non-crystalline HfO2 with 6.7 surface OH groups per square nanometer, reaction FC6H4NH2* → FC6H4NH2 at a full inhibitor layer of FC6H4NH2 (bound by FC6H4NH2 + OH* → C6H5NF* + H2O; 3.3 per nm²), slab cell with a surface area of 1.19 nm²; r2SCAN+rVV10 (remark: one patch of a glass that a learned potential made; the saddle may be that of another motion); Bader charge of the reacting Hf atom at the transition state: 2.67 e; Bader charge of the reacting N atom at the transition state: -1.15 e